Computed values

Within r2SCAN+rVV10, HfO2 in space group Pca2₁ (No. 29) (lattice-matched to the polar phase's (001) plane under -2% biaxial strain, in its own preferred orientation by energy) is found to have an average AIM (Bader) charge of Hf of 2.73 e and an average AIM (Bader) charge of O of -1.36 e.